formula & space group & system & functional & result \\
\hline
Cu13Co2 & C2/m & - & EAM (force field) & lowest optical phonon at the zone centre (negative if imaginary) 102.4 cm⁻¹ \\
tetragonal RhTa & P4/mmm & - & DFT-PBEsol & lattice constant a 2.844 Å; lattice constant c 3.822 Å; density 15.25 g/cm³; mean distance to the nearest neighbour 2.774 Å \\
tetragonal AsCuHfSi & P4/nmm & shear strain of +1.5% between the [001] and [100] directions & DFT-r2SCAN & density of states within about 0.2 eV of the Fermi level 0.158 states/eV per atom; energy relative to the unstrained cell 0.825 meV/atom; shear stress 1.131 GPa \\
triclinic FeNiPt₂ & P1̄ & - & PET-OMat-S (machine-learned potential) & bulk modulus 168 GPa \\